First-principles data

Calculations on Ti2COF (P3m1) with r2SCAN+rVV10 yield a heat of formation of -2.3 eV atom⁻¹. Calculations on the zirconium vanadium hydride ZrV2H3 (No. 166) with r²SCAN yield a heat of formation of -0.4 eV atom⁻¹. Calculations on the yttrium aluminum silicide YAlSi (No. 63) with r2SCAN+rVV10 yield a heat of formation of -0.7 eV atom⁻¹. With r2SCAN+rVV10, we obtain for As1 Lu2 N3 O4 (No. 2) a heat of formation of -2.1 eV atom⁻¹. With r2SCAN+rVV10, we obtain for the cesium thallium fluoride CsTlF2 (No. 99) a heat of formation of -2.4 eV atom⁻¹. Calculations on ZrRh (Pnma) with r²SCAN yield a heat of formation of -0.9 eV atom⁻¹. With r2SCAN+rVV10, we obtain for the magnesium manganese selenide Mg3MnSe4 (No. 215) a heat of formation of -1.3 eV atom⁻¹. With r²SCAN, we obtain for the lanthanum platinum silicide LaPtSi (No. 187) a heat of formation of -1.2 eV atom⁻¹. Calculations on the calcium ruthenium boride CaRu3B2 (No. 191) with GGA-PBEsol yield a heat of formation of -0.3 eV atom⁻¹. Calculations on F2 H2 Li4 Pd1 (No. 139) with r²SCAN yield a heat of formation of -1.6 eV atom⁻¹. Calculations on Ge10 I2 Pb2 Te11 (No. 166) (spin-paired calculation) with r2SCAN+rVV10 yield a heat of formation of -0.1 eV atom⁻¹. Calculations on the magnesium iridium germanide Mg3Ir4Ge (No. 229) with r²SCAN yield a heat of formation of -0.4 eV atom⁻¹.